## CdZnTe2 [P-4m2], neutral Te-on-Cd antisite, 32-atom cell
r2SCAN results
mean radial displacement of the defect's first coordination shell (positive outward): 0.176 Å
largest atomic shift in the host crystal: 0.311 Å

## MoTaS4 [P-6m2], neutral Mo vacancy, 24-atom cell
rev-vdW-DF2 results
mean radial displacement of the defect's first coordination shell (positive outward): 0.045 Å
largest atomic shift in the host crystal: 0.060 Å

## C15 Cr₂Nb [Fd3̄m], neutral Cr on the Nb site (Cr_Nb), 24-atom simulation cell
PBE results
mean radial displacement of the defect's first coordination shell (positive outward): -0.026 Å
largest atomic shift in the host crystal: 0.049 Å

## Al₂In₄PSb₅ [P3m1], neutral Al on the In site (Al_In) (site 1 of 4), 36-atom simulation cell
PBEsol results
mean radial displacement of the defect's first coordination shell (positive outward): -0.131 Å
largest atomic shift in the host crystal: 0.133 Å

## Al₃GaP₃As [Pmm2], neutral Al on the P site (Al_P) (site 3 of 3), 32-atom simulation cell
PBE results
mean radial displacement of the defect's first coordination shell (positive outward): 0.156 Å
largest atomic shift in the host crystal: 0.193 Å

## NiVSi [F4̄3m], neutral vacancy on the vanadium sublattice (v_V), 24-atom simulation cell
PBE results
mean radial displacement of the defect's first coordination shell (positive outward): 0.068 Å
largest atomic shift in the host crystal: 0.068 Å

## PdTa₂S₆ [C2/m], neutral vacancy on the S sublattice (V_S) (site 1 of 3), 27-atom simulation cell
rev-vdW-DF2 results
mean radial displacement of the defect's first coordination shell (positive outward): 0.138 Å
largest atomic shift in the host crystal: 0.272 Å

## manganese(II) metaphosphate [P3̄1m], neutral vacancy on the P sublattice (V_P), 27-atom simulation cell
PBEsol results
mean radial displacement of the defect's first coordination shell (positive outward): 0.146 Å
largest atomic shift in the host crystal: 0.445 Å